Simulation summary

crystal; symmetry; case; theory; result
Cu4AlSi; Amm2, No. 38; spin-orbit: if heavy; r²SCAN; "electrical resistivity due to phonon scattering at 300 K along the least resistive direction 4.19 micro-ohm cm; ρ_max/ρ_min over crystal directions 2.06; r2SCAN Ziman electron-phonon resistivity at 77 K, SOC-corrected where applicable 0.83 micro-ohm cm; d ln ρ_e-ph/dT at T = 300 K (r2SCAN, SOC-corrected where applicable) 0.379 % per K; electron Drude lifetime τ_D at T = 300 K from r2SCAN, with spin–orbit correction if any 25.2 fs; plasma frequency ω_p (r²SCAN, with any spin-orbit correction) 5.54 eV"
Sc2Au3Al5; Cmc21, No. 36; -; r²SCAN; electrical resistivity due to phonon scattering at 300 K along the least resistive direction 13.03 micro-ohm cm